Calculated properties

| formula | symmetry | theory | remark | energy of mixing ΔE_mix (reference states: PtSe2 and PtS2, both in space group P-3m1) [meV per atom] |
|---|---|---|---|---|
| ordered PtSe1.5S0.5 | #164 | HSE06+D3(BJ) | doubtful: it includes the strain energy of another functional's geometry | 7.513 |